Computed values

According to r2SCAN, iridium at an interstitial site (Ir_i) in corundum (alumina) (net spin 0 μB at charge +1 and 1 μB at charge 0) (remark: one charge is never the lowest (negative U); such barriers missed their lab check, and real ones can be far lower) has a ΔE_b for e⁻ capture (Marcus), initial charge state +1 of 0.03 eV, a classical hole trapping barrier from configuration-coordinate potential energy curves, defect charge 0 before capture of 1.40 eV and a Marcus barrier height for hole trapping at the defect with charge 0 of 0.82 eV.
According to DD-r2SCAN, a silicon-for-zirconium substitution (SiZr) in monoclinic zirconia [P2_1/c, No. 14] (net spin 1 μB at charge +1 and 0 μB at charge 0, in a metastable form at charge +1) (remark: from an extrapolated curve; such barriers missed their lab check, and real ones can be far lower) has a ΔE_b for e⁻ capture (Marcus), initial charge state +1 of 2.21 eV.
At the HSE06 level, Os on Ga's site in wurtzite GaN [P63mc] (net spin 2 μB at charge +3 and 1 μB at charge +2) (remark: such barriers missed their lab check, and real ones can be far lower) shows a ΔE_b for e⁻ capture (Marcus), initial charge state +3 of 2.38 eV, a classical hole trapping barrier from configuration-coordinate potential energy curves, defect charge +2 before capture of 0.01 eV and a Marcus barrier height for hole trapping at the defect with charge +2 of 0.01 eV.
At the HSE06 level, the tin–hydrogen complex (Sn_Si–H_i) in diamond cubic silicon [Fd-3m, No. 227] (net spin 1 μB at charge 0 and 0 μB at charge -1) (remark: one charge is never the lowest (negative U); such barriers missed their lab check, and real ones can be far lower) shows a ΔE_b for e⁻ capture (Marcus), initial charge state 0 of 0.45 eV and a Marcus barrier height for hole trapping at the defect with charge -1 of 0.50 eV.